Computed values

antiparallel bilayer of GaSe-type AlTe in AbbA AccA stacking, stacking listed bottom to top, anions in uppercase by rev-vdW-DF2 (remark: not checked against measurements; sensitive to the choice of valence shells) => energy relative to AbbA BaaB stacking 81.24 meV per unit cell, interlayer spacing between the facing atomic planes 4.211 Å